We ran rVV10 on Al4ZrHf (#216) and found that its DOS within ~0.4 eV of EF is 0.384 states/eV per atom.
When Bi substituting for Sn (site 6 of 7) in Sn7Ge2Si5 (Imm2) (1 in 14) is calculated with DFT (r2SCAN), the DOS within ~0.4 eV of EF is 0.195 states/eV per atom.
When the point defect Ti_Cu in L10 CuAu (#123) (on 1 of 16 sublattice sites) is calculated with DFT-PBEsol, the DOS within ~0.4 eV of EF is 0.354 states/eV per atom.
We ran v2-sregTM on the neutral point defect V_Te (site 3 of 3) in NbHf2S3Te3 (#156) (36 atoms per supercell) and found that its DOS within ~0.4 eV of EF is 0.497 states/eV per atom.
When Al3Ir6Nb2Si (#107) is calculated with GAM, the DOS within ~0.4 eV of EF is 0.266 states/eV per atom.
We ran DFT-PBEsol on InB2NSb2 (Cm) (remark: doubtful: the average over energy may be far from the value at the Fermi level itself, and can even change the other way) and found that its DOS within ~0.4 eV of EF is 0.108 states/eV per atom.
When the point defect Sn_Hf in Zr3HfN2 (#65) (on 1 of 4 sublattice sites) is calculated with hybrid DFT (HSE06), the DOS within ~0.4 eV of EF is 0.343 states/eV per atom.
We ran r2SCAN+rVV10 on the neutral point defect V_Se (site 6 of 8) in MoNbTi2Se8 (#8) (24 atoms per supercell) (remark: doubtful) and found that its DOS within ~0.4 eV of EF is 0.346 states/eV per atom, its spin polarisation of the electronic states near the Fermi level is 19.77 %, its total spin magnetic moment of the cell is 2.161 μB and its highest spin moment of any atom is 0.700 μB.
When the point defect Pb_Ag in AgNiCo2 (#139) (on 1 of 9 sublattice sites) is calculated with vdW-DF-C09, the DOS within ~0.4 eV of EF is 1.327 states/eV per atom, the spin polarisation of the electronic states near the Fermi level is -72.53 % and the highest spin moment of any atom is 1.702 μB.
When the point defect Sn_Hf in TiHf2CN2 (#164) (on 1 of 8 sublattice sites) is calculated with DFT (r2SCAN), the DOS within ~0.4 eV of EF is 0.329 states/eV per atom.
When TlRuSr2O6 (#12) is calculated with DFT-PBEsol (remark: not the ground state; doubtful: the moment doesn't fit the electron count, so bands are partly filled on this k-mesh), the DOS within ~0.4 eV of EF is 0.221 states/eV per atom, the spin polarisation of the electronic states near the Fermi level is 62.54 % and the highest spin moment of any atom is 1.595 μB.
We ran N12 on Sr5Pb3F (Fmmm) and found that its DOS within ~0.4 eV of EF is 0.545 states/eV per atom.
We ran HSE03 on the neutral point defect Hf_i in ZnHf5 (#123) (24 atoms per supercell) and found that its DOS within ~0.4 eV of EF is 0.927 states/eV per atom.
When Bi2Au3Mg8 (#65) is calculated with DFT-PBEsol, the DOS within ~0.4 eV of EF is 0.280 states/eV per atom.
When the point defect Sn_Si in Co3Si (#194) (on 1 of 6 sublattice sites) is calculated with DFT (r2SCAN), the DOS within ~0.4 eV of EF is 0.941 states/eV per atom, the spin polarisation of the electronic states near the Fermi level is -59.26 %, the total spin magnetic moment of the cell is 24.75 μB and the highest spin moment of any atom is 1.491 μB.
We ran PBEsol+SOC on AlNb2C MAX phase (#194) and found that its DOS within ~0.4 eV of EF is 0.378 states/eV per atom.
When the point defect Fe_Ni in Ni2PdSc3 (#123) (on 1 of 8 sublattice sites) is calculated with DFT (r2SCAN), the DOS within ~0.4 eV of EF is 0.629 states/eV per atom.
When SnCr3 (#223) is calculated with DFT-PBEsol, the DOS within ~0.4 eV of EF is 0.942 states/eV per atom.
When Ni2Nb2GeSi (#99) is calculated with optB88-vdW, the DOS within ~0.4 eV of EF is 0.721 states/eV per atom.
We ran DFT (r2SCAN) on the point defect Sn_Mg (site 2 of 3) in InMg7 (#187) (with 4.76% tin) and found that its DOS within ~0.4 eV of EF is 0.393 states/eV per atom.
We ran r2SCAN+D3(BJ)-ATM on Pt5S5Se4Te (P3m1) and found that its DOS within ~0.4 eV of EF is 0.214 states/eV per atom.
When CoNi2Sn4 (R-3m) is calculated with DFT-PBEsol, the DOS within ~0.4 eV of EF is 0.557 states/eV per atom, the polycrystalline shear modulus in the Voigt-Reuss-Hill approximation is 52.98 GPa, the Hill Young's modulus EH is 137.8 GPa, the elastic modulus C11 is 173.7 GPa, the elastic modulus C12 is 95.56 GPa and the elastic modulus C13 is 81.87 GPa.
We ran optB86b-vdW on the neutral point defect V_Ba (next to 12 Ag and 6 Au) in Ag5Au5Ba2 (#47) (24 atoms per supercell) and found that its DOS within ~0.4 eV of EF is 0.323 states/eV per atom.
When the point defect S_P in Y6SbP2Se3 (#2) (on 1 of 6 sublattice sites) is calculated with HSE12s, the DOS within ~0.4 eV of EF is 0.297 states/eV per atom.